DFT results

Within PBE, LaY2AlO6 (Cm) is found to have a formation energy of -3.24 eV/atom.
MgTe (Fm-3m) (+1.5% biaxial strain in the (001) plane) was studied in PBEsol, where its E_strain equals 3.766 meV atom⁻¹ and its average in-plane stress (tensile positive) equals 1.526 GPa.
Cr4OS3Br4 (#25) was studied in rev-vdW-DF2, where its maximum local spin moment equals 2.992 Bohr magnetons.
Within rev-vdW-DF2, ZrMoS4 (#187) (+1% isotropic strain within the (0001) plane) is found to have an E_strain of 2.506 meV atom⁻¹ and an average in-plane stress (tensile positive) of 2.136 GPa.
Within optB88-vdW, Hf2ZrS6 (#164) (shear strain of +4.5% between the [11-20] and [1-100] directions) is found to have a hole effective mass (harmonic mean over directions) of 0.656 m0, an E_strain of 8.470 meV atom⁻¹ and a σ_shear of 2.731 GPa.
Within PET-OMAD-S (machine-learned potential), GeSi2 (Imm2) (+1.6% biaxial strain in the (001) plane) is found to have a lowest ω_opt(Γ) (< 0 if imaginary) of 99.95 1/cm.
In experiments on unstrained SiC (3C, F-43m), the static permittivity is 9.7 (298 K). zincblende silicon carbide (shear strain of +4.5% between the [001] and [110] directions) was studied in PBE, where its static dielectric constant κ equals 10.4.
WRu (#123) was studied in RPBE, where its V/N equals 15.3 Å³ per atom.
NiAu2O4 (I41/a) (-0.5% biaxial strain in the (001) plane) was studied in PBE, where its E_strain equals 0.550 meV atom⁻¹ and its average in-plane stress (tensile positive) equals -1.312 GPa.
VWMo2Si8 (I-4m2) was studied in AM05 (remark: doubtful: the average over energy may be far from the value at the Fermi level itself, and can even change the other way), where its D(E) averaged from about 0.4 eV below to about 0.4 eV above E_F equals 0.252 states/eV per atom.
Within PBE, Cd4SnSe4Te (#160) is found to have a V/N of 25.3 Å³ per atom.
Na3LiZn2S4 (#44) was studied in PBEsol, where its V/N equals 19.4 Å³ per atom.
Within r2SCAN, ordered Sn0.5Ge0.5 (#166) (-1.5% isotropic strain within the (11-20) plane) is found to have a D(E) averaged from about 0.2 eV below to about 0.2 eV above E_F of 0.134 states/eV per atom, an E_strain of 4.574 meV atom⁻¹ and an average in-plane stress (tensile positive) of -1.569 GPa.
Pb3Ti2SnO9 (#6) was studied in LDA, where its calculated smallest direct gap equals 2.158 eV.
Within PBE, C15 ScIr2 (Fd-3m) (+1.6% biaxial strain in the (110) plane, other dimensions held) is found to have a mean NN distance of 2.783 Å, a distance from iridium to the closest atom in its first coordination shell of 2.618 Å and a largest Ir–ligand distance in the first coordination shell of 2.660 Å.
Within PET-OMat-S (machine-learned potential), SbNi2AlO6 (#146) (+2% isotropic strain within the (0001) plane) is found to have a V/N of 10.5 Å³ per atom.